First-principles data

1. 4H-carborundum (space group P6_3mc, No. 186), Ag_i center, spin-polarized, total moment 1 μB at charge state 0 and 0 μB at charge state -1, not the lowest-energy structure but a metastable one at charge state -1: HISS (remark: one charge is never the lowest (negative U); such barriers missed their lab check, and real ones can be far lower) ΔEb for electron capture, q = 0 (classical, from potential energy curves along the configuration coordinate) 0.03 eV, ΔEb for e⁻ capture (Marcus), initial charge state 0 0.02 eV
2. diamond cubic Si (space group Fd-3m), interstitial Zr, net spin 3 μB at charge +1 and 2 μB at charge 0: hybrid DFT (HSE06) (remark: the spin is unsure; from an extrapolated curve; such barriers missed their lab check, and real ones can be far lower) ΔEb for electron capture, q = +1 (classical, from potential energy curves along the configuration coordinate) 0.22 eV
3. baddeleyite (zirconium(IV) oxide), Mo_Zr center, spin magnetic moments of 1 and 2 μB in charge states +1 and 0, respectively: DD-r2SCAN (remark: the host also self-traps holes; from an extrapolated curve; such barriers missed their lab check, and real ones can be far lower) classical barrier to hole trapping by the defect in charge state 0, from configuration-coordinate curves 1.16 eV
4. HfO2 (space group Pca21), Y on Hf's site, net spin 1 μB at charge 0 and 0 μB at charge -1: DFT (r2SCAN) (remark: the same atoms are lower as another defect; from an extrapolated curve; such barriers missed their lab check, and real ones can be far lower) classical barrier to hole trapping by the defect in charge state -1, from configuration-coordinate curves 0.18 eV, Marcus activation energy for hole capture by the defect in charge state -1 0.20 eV
5. low quartz (silicon(IV) oxide), Cd_Si center, spin-polarized, total moment 4 μB at charge state +2 and 3 μB at charge state +1, not the lowest-energy structure but a metastable one at charge state +1: DD-r2SCAN (remark: the same atoms are lower as another defect; the spin is unsure; such barriers missed their lab check, and real ones can be far lower) classical barrier to hole trapping by the defect in charge state +1, from configuration-coordinate curves 0.06 eV, Marcus activation energy for hole capture by the defect in charge state +1 0.04 eV
6. zinc-blende SiGe (space group F-43m, No. 216), vanadium interstitial defect, ordered compound, not a random alloy, M_tot(q = +1) = 2 μB, M_tot(q = 0) = 1 μB, q = +1 in a local, not global, energy minimum: HISS (remark: a lower electronic state was found; the spin is unsure; the carrier changes its orbital on the way; from an extrapolated curve; such barriers missed their lab check, and real ones can be far lower) ΔEb for electron capture, q = +1 (classical, from potential energy curves along the configuration coordinate) 0.00 eV
7. InGaZnO4 (space group P2/m), vacancy of Ga, with its cations ordered, net spin 0 μB at charge -1 and 1 μB at charge -2, in a metastable form at charge -1: DD-r2SCAN (remark: one charge is never the lowest (negative U); the same atoms are lower as another defect; a lower electronic state was found; the carrier changes its orbital on the way; such barriers missed their lab check, and real ones can be far lower) classical barrier to hole trapping by the defect in charge state -2, from configuration-coordinate curves 0.17 eV, Marcus activation energy for hole capture by the defect in charge state -2 0.13 eV
8. beta-trisilicon tetranitride, (C_Si–H_i) defect complex, spin-polarized, total moment 1 μB at charge state -2 and 0 μB at charge state -3, not the lowest-energy structure but a metastable one at charge state -3: HISS (remark: it has rearranged away from the named sites; one charge is never the lowest (negative U); from an extrapolated curve; such barriers missed their lab check, and real ones can be far lower) classical barrier to hole trapping by the defect in charge state -3, from configuration-coordinate curves 2.00 eV
9. A-type lanthanum sesquioxide, Y_La center, spin magnetic moments of 0 and 1 μB in charge states 0 and -1, respectively: DD-r2SCAN (remark: from an extrapolated curve; such barriers missed their lab check, and real ones can be far lower) ΔEb for electron capture, q = 0 (classical, from potential energy curves along the configuration coordinate) 0.08 eV, ΔEb for e⁻ capture (Marcus), initial charge state 0 0.09 eV
10. wurtzite GaN (space group P63mc), Si on Ga's site next to a vacancy of N, net spin 1 μB at charge +3 and 0 μB at charge +2, in a metastable form at charge +2: DD-r2SCAN (remark: one charge is never the lowest (negative U); the pair isn't bound at some charges; from an extrapolated curve; such barriers missed their lab check, and real ones can be far lower) ΔEb for electron capture, q = +3 (classical, from potential energy curves along the configuration coordinate) 1.17 eV
11. alpha-aluminum(III) oxide, P_O center, spin-polarized, total moment 1 μB at charge state +2 and 0 μB at charge state +1, not the lowest-energy structure but a metastable one at charge state +1: hybrid DFT (HSE06) (remark: one charge is never the lowest (negative U); such barriers missed their lab check, and real ones can be far lower) ΔEb for electron capture, q = +2 (classical, from potential energy curves along the configuration coordinate) 2.41 eV, Marcus activation energy for hole capture by the defect in charge state +1 0.28 eV
12. rock-salt magnesium monoxide, S_O center, spin magnetic moments of 0 and 1 μB in charge states +4 and +3, respectively: hybrid DFT (HSE06) (remark: one charge is never the lowest (negative U); an unsure charge correction; the carrier changes its orbital on the way; one vibration describes it poorly; such barriers missed their lab check, and real ones can be far lower) classical barrier to hole trapping by the defect in charge state +3, from configuration-coordinate curves 0.71 eV
13. wurtzite AlN (space group P63mc), interstitial C, net spin 1 μB at charge -1 and 0 μB at charge -2, in a metastable form at charge -2: DD-r2SCAN (remark: such barriers missed their lab check, and real ones can be far lower) ΔEb for electron capture, q = -1 (classical, from potential energy curves along the configuration coordinate) 0.03 eV, ΔEb for e⁻ capture (Marcus), initial charge state -1 0.02 eV
14. α-germanium, C_i center, spin magnetic moments of 1 and 0 μB in charge states +1 and 0, respectively: HISS (remark: the spin is unsure; such barriers missed their lab check, and real ones can be far lower) ΔEb for electron capture, q = +1 (classical, from potential energy curves along the configuration coordinate) 0.62 eV, ΔEb for e⁻ capture (Marcus), initial charge state +1 0.27 eV, classical barrier to hole trapping by the defect in charge state 0, from configuration-coordinate curves 0.22 eV, Marcus activation energy for hole capture by the defect in charge state 0 0.24 eV
15. bixbyite diindium trioxide (space group Ia-3, No. 206), Al_In center, indium site having 6 oxygen neighbours, mean distance 2.18 Å, excess of spin-up over spin-down worth 1 μB at charge +1 and 0 μB at charge 0, charge +1 relaxed to a metastable form: DD-r2SCAN (remark: such barriers missed their lab check, and real ones can be far lower) ΔEb for electron capture, q = +1 (classical, from potential energy curves along the configuration coordinate) 0.29 eV
16. cubic indium monophosphide (space group F-43m, No. 216), Ir_In center, spin magnetic moments of 2 and 3 μB in charge states 0 and -1, respectively: DD-r2SCAN (remark: the spin is unsure; from an extrapolated curve; such barriers missed their lab check, and real ones can be far lower) classical barrier to hole trapping by the defect in charge state -1, from configuration-coordinate curves 1.37 eV